Simulation summary

compound, symmetry, system, method, remark, magnetic moment per atom [μB/atom]
CrVO4-type FeVO4, -, +1.5% shear deformation between [001] and [010], AM05+U, not the ground state, 0.83
intermetallic TiCo, "P4/nmm, #129", -, vdW-DF2, -, 0.48